fluorinated monoclinic HfO2(-111), with 18.3 F per nm², reaction Hf* + 4 F* + 3 CF3COOH(g) → Hf vacancy + HfF(CF3COO)3(g) + 3 HF(g) at a top Hf atom (originally bonded to 6 F; already out on the surface, 6.3 Å from its lattice site), in a rebuilt form of the surface, 1.31 nm² cell
functional: RPBE//r2SCAN+rVV10
remark: r2SCAN+rVV10 missed its lab check on which materials etch; the surface has many rebuilt forms, and lower ones may exist; the surface is metastable, as it has a lower form
energy of the overall reaction per atom removed: 2.14 eV